Si (silicon), arsenic on a lattice site paired with nitrogen on a lattice site, charge 0, C3v symmetry, local vibrational mode: the only one, 2-fold degenerate by r²SCAN -> ν_harm 684 cm⁻¹, harmonic mode frequency ω (64-site supercell, Brillouin zone sampled at one point) 685 cm⁻¹, harmonic vibrational frequency with the defect's ¹⁴N replaced by ¹⁵N 666 cm⁻¹
electron-impact dissociative attachment of AuF2 gas forming AuF and F⁻ by r2SCAN-D4//ωB97X-D3(BJ) (remark: not checked against measurements; includes a large, rough spin-orbit shift) -> 0 K thermochemical threshold energy 0.32 eV